With r2SCAN, we obtain for β-ZnP2 (P2_1/c) a mean αL (1000 K) of 8.3 10⁻⁶/K and a mean αL (1300 K) of 8.4 10⁻⁶/K.
With HSE06 with spin–orbit coupling, we obtain for conduction-band electrons in rhombohedral Ge2O3 (R-3) a Seebeck coefficient S at T = 300 K and doping concentration 1e+18 cm⁻³ of -677 uV/K, a Seebeck coefficient S at T = 300 K and doping concentration 1e+19 cm⁻³ of -478 uV/K, a Seebeck coefficient S at T = 300 K and doping concentration 1e+20 cm⁻³ of -281 uV/K and a Seebeck coefficient S at T = 300 K and doping concentration 1e+21 cm⁻³ of -96 uV/K.
Calculations on tetragonal Y2Cu2O2SeS (P4mm) with r2SCAN yield a maximum thickness-shear electromechanical coupling coefficient k² of 2.5 %, a maximum e31,f of a clamped film of 0.40 C/m2 and a highest piezoelectric harvester figure of merit of 0.9 GPa.
With r2SCAN, we obtain for tetragonal Ti2FePtSb2 (I-42d) (300 K) a median phonon mean free path for heat conduction of 88 nm, a median vg (heat carriers) of 2.6 km/s and a median relaxation time of heat-carrying phonons of 28 ps.
Calculations on La2TeO6 (P212121) with HSE06 yield an ε∞ of 3.64, a n of 1.91, a n_max − n_min of 0.019, a sub-bandgap reflectance of 0.097 and an αe of 15.2 Å³ per formula unit.
Calculations on trigonal Ba2H3Br (P-3m1) with r2SCAN yield a first moment of the normalized barium partial phonon density of states of 86 1/cm, a first moment of the normalized hydrogen partial phonon density of states of 740 1/cm and a first moment of the normalized bromine partial phonon density of states of 82 1/cm.
With r2SCAN, we obtain for tetragonal Sr2Fe2OS2F2 (I4/mmm) a square root of the c-axis mean-square displacement (MSD) of Sr at 298 K of 0.097 angstrom, a √⟨u_⊥c²⟩ of Sr at 298 K of 0.086 angstrom, a square root of the c-axis mean-square displacement (MSD) of Fe at 298 K of 0.115 angstrom, a √⟨u_⊥c²⟩ of Fe at 298 K of 0.092 angstrom, a square root of the c-axis mean-square displacement (MSD) of O at 298 K of 0.159 angstrom and a √⟨u_⊥c²⟩ of O at 298 K of 0.075 angstrom.
With r2SCAN with spin–orbit coupling, we obtain for trigonal BaSn2 (P-3m1) (remark: The undoped crystal's own electrons and holes change the coefficient by 10 μV/K or more up to 10¹⁹ per cm³ at 300 K, up to 10²⁰ at 600 K and up to 10²⁰ at 900 K, and the second set's often at heavier doping and lower temperature too. Those values, of which some even have their sign reversed, hang on the overlap, and on giving electrons and holes the same relaxation time. r2SCAN can close a real gap. HSE06 gives these bands no gap) an undoped a-axis Seebeck coefficient at 300 K of 57 uV/K, an undoped a-axis Seebeck coefficient at 600 K of 13 uV/K, an undoped a-axis Seebeck coefficient at 900 K of -19 uV/K, an undoped thermopower at 300 K with ∇T along c of 75 uV/K, an undoped thermopower at 600 K with ∇T along c of 50 uV/K and an undoped thermopower at 900 K with ∇T along c of 37 uV/K.